## PbNiBiF in P4/nmm, +1.5% uniaxial strain along [001]
WC results
remark: doubtful: the k-mesh, or the interpolation on it, may be too coarse
average DOS within approximately ±0.2 eV of the Fermi level: 0.612 states/eV per atom